Crystal & Symmetry & System & measured & Functional & Remark & Result \\
\hline
Ca3Hg & Cmcm & - & Ca3Hg (Pnma): formation enthalpy -118 kJ/mol (298 K, Knudsen effusion mass spectrometry) & r²SCAN & - & heat of formation -0.34 eV/atom \\
MnBO$_3$ & #167 & keeping the YbBO$_3$ lattice & - & GGA-PBEsol & - & maximum spin magnetic moment on a single atom 3.960 μB \\
coesite (silicon(IV) oxide) & - & -2% biaxial strain parallel to (100) & unstrained SiO2 (coesite, C2/c): refractive index 1.596 (at 589 nm, mean index) & GW (G0W0 from r2SCAN) & - & threshold energy for strong absorption (10 per micrometer) 10.77 eV; R(589 nm) 4.210 %; RI at 589 nm 1.516; k (589 nm) 0.000; RI at 193 nm 1.586; k (193 nm) 0.000 \\
Co$_8$Fe & #139 & - & - & r²SCAN & doubtful: it includes the strain energy of another functional's geometry & heat of formation -0.02 eV/atom \\
Ni6Al5Ge & Cmmm & - & - & HSE & - & volume per atom 11.8 Å^3/atom \\
Cr$_2$NiScO$_6$ & #146 & uniaxial strain ε = -1.2% along [11-20] & - & MACE-MPA-0 (machine-learned potential) & - & volume per atom 10.4 Å^3/atom \\
FePtSi & P63/mmc & - & - & r²SCAN & - & total magnetic moment per atom 0.94 μB/atom \\
TlFe$_2$Se$_2$ & #139 & - & - & HSE & - & total magnetic moment per atom 1.38 μB/atom \\